{"formula": "Mg on the Si site at the (011) twin boundary in MnP-type NiSi", "case": "substituting for Si 0.9 Å from the boundary plane, one solute atom per 0.66 nm²", "xc": "r2SCAN", "remark": "not checked against measurements", "segregation energy relative to a substitutional site in bulk NiSi (negative = favorable segregation) [eV]": 0.09}